Simulation summary

* e + NbCl5(NH3) → NH3 + NbCl5+ + 2e (dissociative ionization, gas phase): CCSD(T)//ωB97X-D3(BJ) (remark: not checked against measurements) thermodynamic threshold energy at 0 K 11.33 eV
* amorphous In-Ga oxide (In:Ga = 1:2), O atom (neighbours Ga at 1.97 Å (which has 5 O), In at 2.15 Å (5 O), Ga at 2.15 Å (6 O), In at 2.28 Å (6 O)), defect-free, quenched sample 1, 1 eV broadening, energy scale calibrated to ZnO's measured peak: r²SCAN with a full core hole (remark: not checked against measurements; a learned potential made the glass) cross section at the 1st of 4 maxima in the O K-edge NEXAFS spectrum 1.01 Mb, O K-edge XAS intensity at the top of peak 2 of 4 (as a cross section) 1.04 Mb, O K-edge XANES intensity at the top of peak 3 of 4 (as a cross section) 0.62 Mb, absolute height of the 4th of 4 oxygen K-edge XAS peaks 0.52 Mb